Simulation summary

With rev-vdW-DF2, we obtain for anti-K2NiF4-type Ca4P2O (+0.75% biaxial strain parallel to (110)) a me* of 0.27 m_0.
With LDA, we obtain for Cd2SSe (space group Cm) (Cm order with 56% unlike pairs) a V/N of 25.9 Å^3/atom.